Computed values

With r2SCAN on HSE06 geometries, we obtain for the O–Sn complex (O_i–Sn_In) in bixbyite indium oxide (charge 0, spin 1/2, on the In site with 6 O at a mean 2.19 Å, about C1 symmetry, nucleus: O with 1 Sn at 2.08 Å, 2 In at 2.09 to 2.16 Å and 1 O at 2.14 Å, 2.14 Å from the atom with the most spin) (remark: this charge is never the stable one) an electric quadrupole interaction constant eQV_zz/h of O-17 of -3.74 MHz and a net unpaired spin inside the atomic Voronoi polyhedron of 0.362 electrons.
With r2SCAN on HSE06 geometries, we obtain for the Zr–Ge complex (Zr_Al–Ge_Al) in corundum (alumina) (charge -1, spin 1/2, about C3 symmetry, nucleus: O with 4 Al at 1.81 to 2.02 Å, 4.2 Å from the atom with the most spin, mean of 3 alike) (remark: the sign means little, as η is near 1) an electric quadrupole interaction constant eQV_zz/h of O-17 of 2.04 MHz.
Calculations on the H–Li complex (H_i–Li_Ga) in beta-gallium oxide [#12] (charge 0, spin 1/2, on the Ga site with 4 O at a mean 1.84 Å, about C1 symmetry, nucleus: O with 2 Ga at 1.89 to 2.00 Å and 1 Li at 1.90 Å, with the most spin) with r2SCAN on HSE06 geometries yield an electric quadrupole interaction constant eQV_zz/h of O-17 of -10.7 MHz and a net unpaired spin inside the atomic Voronoi polyhedron of 0.740 electrons.
With r2SCAN on HSE06 geometries, we obtain for a Hg atom occupying a Ge lattice site (Hg_Ge) in rutile germanium dioxide (charge 0, spin 1, about D2h symmetry, nucleus: O with 2 Ge at 1.84 Å and 1 Hg at 2.06 Å, 2.06 Å from the atom with the most spin, mean of 2 alike) an electric quadrupole interaction constant eQV_zz/h of O-17 of 8.98 MHz and a net unpaired spin inside the atomic Voronoi polyhedron of 0.181 electrons.
With DD-PBE0 on HSE06 geometries, we obtain for Mg on Hf's site next to Sr on Hf's site in HfZrO4 [Pc] (polar orthorhombic phase, Hf and Zr in alternate (001) planes, charge -1, spin 1/2, about C1 symmetry, nucleus: O with 1 O at 1.33 Å, 1 Mg at 2.04 Å, 1 Sr at 2.42 Å and 1 Zr at 2.50 Å, 1.33 Å from the atom with the most spin) (remark: this charge is never the stable one; the sign means little, as η is near 1) an electric quadrupole interaction constant eQV_zz/h of O-17 of -14.6 MHz.
Calculations on the F–Al complex (F_O–Al_Zr) in baddeleyite (zirconia) (charge +1, spin 1/2, on the O site with 3 Zr at a mean 2.09 Å, about C1 symmetry, nucleus: O with 3 Zr at 2.13 to 2.24 Å and 1 O at 2.38 Å, with the most spin) with r2SCAN on HSE06 geometries (remark: a lower, rearranged state exists) yield an electric quadrupole interaction constant eQV_zz/h of O-17 of -10.1 MHz and a net unpaired spin inside the atomic Voronoi polyhedron of 0.638 electrons.
With r2SCAN on HSE06 geometries, we obtain for Ge on Si's site next to S on O's site in alpha-quartz SiO2 [P3221] (charge -1, spin 1/2, about C1 symmetry, nucleus: O with 2 Si at 1.60 to 1.62 Å, 4.24 Å from the atom with the most spin) (remark: a lower, rearranged state exists) an electric quadrupole interaction constant eQV_zz/h of O-17 of -4.78 MHz and a net unpaired spin inside the atomic Voronoi polyhedron of 0.008 electrons.
Calculations on the O–Ti complex (O_i–Ti_Si) in 4H-silicon carbide [#186] (4H polytype, charge -1, spin 1/2, on the quasi-cubic site of Si, about Cs symmetry, nucleus: O with 1 C at 1.40 Å, 1 Si at 1.62 Å and 1 Ti at 1.95 Å, part of the defect, 1.95 Å from the atom with the most spin) with r2SCAN on HSE06 geometries (remark: this charge is never the stable one; sensitive to the k-mesh) yield an electric quadrupole interaction constant eQV_zz/h of O-17 of -7.06 MHz and a net unpaired spin inside the atomic Voronoi polyhedron of 0.007 electrons.
With r2SCAN on HSE06 geometries, we obtain for an Os atom occupying a Ti lattice site (Os_Ti) in rutile (titanium dioxide) (charge 0, spin 1, about D2h symmetry, nucleus: O with 3 Ti at 1.95 to 1.97 Å, 4.08 Å from the atom with the most spin, mean of 8 alike) an electric quadrupole interaction constant eQV_zz/h of O-17 of 1.35 MHz and a net unpaired spin inside the atomic Voronoi polyhedron of 0.003 electrons.
Calculations on the O–Ti complex (O_i–Ti_Hf) in m-hafnium oxide (charge +1, spin 1/2, about C1 symmetry, nucleus: O with 2 Hf at 2.05 to 2.07 Å and 1 Ti at 2.08 Å, 3.19 Å from the atom with the most spin) with r2SCAN on HSE06 geometries (remark: the sign means little, as η is near 1) yield an electric quadrupole interaction constant eQV_zz/h of O-17 of 1.68 MHz.
Calculations on the N–B complex (N_O–B_Si) in hafnon (hafnium silicate) (charge -1, spin 1/2, about Cs symmetry, nucleus: O with 1 Si at 1.62 Å and 2 Hf at 2.11 to 2.25 Å, 2.86 Å from the atom with the most spin, mean of 2 alike) with PBEsol on HSE06 geometries (remark: the sign means little, as η is near 1) yield an electric quadrupole interaction constant eQV_zz/h of O-17 of -2.66 MHz.
Calculations on a Hg atom occupying a Ti lattice site (Hg_Ti) in tetragonal strontium titanate (charge -1, spin 1/2, about C1 symmetry, nucleus: O with 1 Ti at 1.78 Å, 1 Hg at 2.24 Å and 3 Sr at 2.47 to 2.99 Å, 2.24 Å from the atom with the most spin) with r2SCAN on HSE06 geometries (remark: this charge is never the stable one; some of the distortion may be the host's own) yield an electric quadrupole interaction constant eQV_zz/h of O-17 of -1.47 MHz and a net unpaired spin inside the atomic Voronoi polyhedron of -0.006 electrons.
Calculations on the O–Zr complex (O_i–Zr_La) in hexagonal lanthanum oxide (charge +2, spin 1/2, about C1 symmetry, nucleus: O with 4 La at 2.36 to 2.45 Å, 3.78 Å from the atom with the most spin) with r2SCAN on HSE06 geometries yield an electric quadrupole interaction constant eQV_zz/h of O-17 of -0.54 MHz and a net unpaired spin inside the atomic Voronoi polyhedron of 0.028 electrons.
With r2SCAN on HSE06 geometries, we obtain for Ge on Y's site next to N on O's site in cubic Y2O3 [Ia-3] (charge +3, spin 1/2, on the Y site with 6 O at a mean 2.28 Å, about C1 symmetry, nucleus: O with 1 N at 1.35 Å and 3 Y at 2.42 to 2.69 Å, 1.35 Å from the atom with the most spin) an electric quadrupole interaction constant eQV_zz/h of O-17 of -11.7 MHz and a net unpaired spin inside the atomic Voronoi polyhedron of 0.231 electrons.